beta-NiO(OH) (C2/m) / r2SCAN / volume: 8.3 Å³/atom